Calculated properties

Ba$_2$N$_2$Cl (space group #15); r2SCAN; mass density: 4.755 g/cm³; mean NN distance: 2.187 Å; a-axis length: 15.56 Å; lattice parameter b: 4.331 Å; lattice parameter c: 7.154 Å; angle between the a and c axes of the conventional cell: 101.6 °
V5Mo4 (space group I4/mmm), (110) surface, 12.9 Å film; HSE06 (remark: doubtful: it includes the strain energy of another functional's geometry); specific surface energy: 2.97 J/m2
MgAuIn, thin film exposing the (110) face, thickness ≈ 9 Å; r2SCAN; density of states within about 0.2 eV of the Fermi energy: 0.358 states/eV per atom
Pd$_5$Cu$_2$Sb (space group #12); HSE06; density of states within about 0.4 eV of the Fermi energy: 0.294 states/eV per atom
Hf2GaC (space group R-3m), neutral Hf vacancy, 28-atom cell; TM; density of states within about 0.4 eV of the Fermi energy: 0.416 states/eV per atom
TlFeBr$_3$ (space group #62), (0 0 1) surface, d$_{slab}$ = 22.6 Å; PBEsol+DMFT; largest paramagnetic-state d-shell local moment at long times: 3.883 Bohr magnetons; largest equal-time local magnetic moment of any d shell: 3.899 Bohr magnetons
ZnReF$_6$ (space group #148), (11-20) surface, d$_{slab}$ = 5.2 Å; HISS; magnetization M: 0.38 Bohr magnetons per atom
SrBiO$_3$ (space group #146), neutral Li in an interstitial position, simulation box of 30 atoms; DD-r2SCANH (remark: doubtful); calculated max. energy gap near E$_F$: 1.850 eV